Au substituting for Ir (site 1 of 2) in Ti2MnIr2NiAl2 [P-4m2] (1 in 8) was studied in r²SCAN, where its lattice constant a equals 4.213 Å, its lattice constant c equals 6.076 Å, its mean distance from the doped site to its 8 nearest neighbours equals 2.639 Å and its change in volume per atom equals 0.866 %.

Within r²SCAN, ZnPdLa3 (100) [C2/m] (8.2 Å film) is found to have a mean distance to the nearest neighbour of 2.939 Å, a distance between the film's outermost nuclei of 6.992 Å and a shortest distance between two atoms of 2.547 Å.

Neutral Ti on the Zr site in Ti2Zr2HfN5 [Immm] (50-atom cell) was studied in r²SCAN, where its density of states within about 0.4 eV of the Fermi level equals 0.411 states/eV per atom.

Within r²SCAN, an Ag dopant on a Cu site in SnZnCu2S4 [I-42m] (1 in 10) is found to have a theoretical widest gap near the Fermi level of 0.324 eV and a theoretical gap between filled and empty levels of 0.324 eV.

A (110)-oriented slab of Co2Fe3Mn2 (about 11 Å thick (on the ordered crystal's own axes), with Pd for the outermost Co) was studied in EV93, where its density of states within about 0.2 eV of the Fermi level equals 1.129 states/eV per atom, its spin polarisation near the Fermi level equals 10.07 % and its largest spin moment on one atom equals 2.735 μB.

Ta substituting for Ti in B11 TiAg [P4/nmm] (1 in 16) was studied in AM05, where its density of states within about 0.4 eV of the Fermi level equals 0.632 states/eV per atom.

Sn2RbKO3 [R-3m] was studied in PBEsol, where its hole mass (harmonic mean over directions) equals 0.183 m_e.

A (001) film of Sc3BiTe2 (about 12 Å thick (on the ordered crystal's own axes), with Se for the outermost Te) was studied in LDA, where its density of states within about 0.2 eV of the Fermi level equals 0.865 states/eV per atom.